First-principles data

1. GeBiSbTe4 (#160), two-dimensional (2D) nanosheet, 2 monolayers: HSEsol (remark: doubtful) valence band maximum below the vacuum level 5.11 eV
2. rock salt ScC, (001)-oriented surface, slab thickness = 13.9 Å: r²SCAN electron work function 4.45 eV
3. CuIn2PS2 (#119), (100)-oriented surface, slab thickness = 6.0 Å: PBEsol (remark: doubtful) electron work function 4.57 eV
4. Ge2Bi2Te5 (Cm): PBE (remark: doubtful: the gap is so narrow that the bands may be inverted) electron band mass 0.16 m_e